Simulation summary

Ga2Au2ZrHf(0001) surface in P-6m2 by DFT (r2SCAN) (remark: on the Hf side of (0001), with the saddle 0.65 eV below the gas) => E_a(NH3(g) dissociative adsorption, r2SCAN) 0.00 eV
WC-type MoP(0001) surface by RPBE => energy of hydrogen adsorption with the revised Perdew–Burke–Ernzerhof (RPBE) functional -0.49 eV
IrTi3N(011) surface in Cmcm by DFT (PBEsol) => surface energy per unit area 2.29 J/m^2
IrCa2(111) surface in Fm-3m by DFT (r2SCAN) => surface energy per unit area 0.66 J/m^2